Computed values

Task: estimate the r2SCAN+D3(BJ) result for a two-dimensional crystal of In2TeSe (P3m1, No. 156) (1 layer) (remark: doubtful).
Answer: E_vac − E_CBM 4.33 eV

Task: estimate the optB88-vdW result for a sheet of GaAlTe2 (under -0.8% of biaxial strain in its plane) (remark: doubtful).
Answer: E_vac − E_CBM 3.55 eV

Task: estimate the PBEsol result for the (11-20) face of Cd2SSe (R3m, No. 160) (4.2 Å film).
Answer: E_vac − E_CBM 3.85 eV

Task: estimate the PBE result for the (11-20) surface of ScInN2 (R-3m) (11.5 Å film).
Answer: E_vac − E_CBM 3.82 eV